DFT results

α-cristobalite SiO₂(101) surface with 4.9 single silanol groups per nm², band of the C-H stretch of CH3 bonded to N (mixed with the antisymmetric C-H stretch of CH3 bonded to N; the higher in wavenumber of 2 such; one mode per cell) at the reacting site after the step La-O-H* + Hf(NMe2)4 → La-O-Hf(NMe2)3* + HNMe2 (earlier: LaCp3 binds at O-H and loses Cp as CpH, then H2O replaces the grafted group's Cp with OH, releasing CpH (twice)), 1.6 nm² per periodic cell
functional: DFT-PBEsol
remark: such values missed their lab check in r2SCAN+rVV10; another conformer than in r2SCAN+rVV10; other bonds also changed, which the equation doesn't show; the product may have lower forms
harmonic vibrational frequency: 2898 1/cm